Task: estimate the r²SCAN result for half-Heusler HfPtGe.
Answer: hole effective mass (harmonic mean over directions) 0.305 m0

Task: estimate the PBEsol+D3(BJ) result for ordered Mg0.5Cd0.25Zn0.25O in No. 115 (remark: doubtful).
Answer: hole effective mass (harmonic mean over directions) 0.708 m0